According to scalar-relativistic r2SCAN, an isolated V⁰–Zr⁰ atom pair (lowest state found, positive when the dipole vector (− to +) points toward Zr) has a dipole moment (1.2 Å apart) of 0.14 D, a dipole moment (1.3 Å apart) of 0.02 D, a dipole moment (1.4 Å apart) of 0.03 D, a dipole moment (1.5 Å apart) of 0.65 D, a dipole moment (1.6 Å apart) of 0.58 D and a dipole moment (1.8 Å apart) of 0.81 D. At the scalar-relativistic r2SCAN level, an isolated Pd⁰–Ba⁰ atom pair (lowest state found, positive when the dipole vector (− to +) points toward Ba) shows a dipole moment (1.4 Å apart) of 5.91 D, a dipole moment (1.5 Å apart) of 5.94 D, a dipole moment (1.6 Å apart) of 5.87 D, a dipole moment (1.8 Å apart) of 5.66 D, a dipole moment (2 Å apart) of 5.60 D and a dipole moment (2.2 Å apart) of 5.69 D.